Simulation summary

1. NiPd3Sn6 [#14], neutral Sn_i, 40-site supercell: HSE06 DOS within ~0.4 eV of E_F 0.320 states/eV per atom
2. AlAu2Pd5 [#139], neutral V_Pd (next to 4 Al and 8 Pd), 32-site supercell: PBEsol DOS within ~0.4 eV of E_F 0.609 states/eV per atom